DFT results

Crystal	System	Functional	Remark	Energy relative to 0.75 perovskite SrTiO3 + 0.25 rutile TiO2 [meV per formula unit]
SrTiO₃ (perovskite) with vacancy concentrations of 1/4 V_Sr and 1/4 V_O per formula unit	most stable of the configurations tested, unstressed	PBEsol	not checked against measurements	456.5